Simulation summary

Compound & Symmetry & Case & Method & Mean distance to the nearest neighbour [Å] & Distance between the film's outermost nuclei [Å] & Shortest distance between two atoms [Å] \\
\hline
(010) LuRuB$_4$ surface & #55 & 11.4-Å-thick slab & PBE & 1.952 & 9.877 & 1.711 \\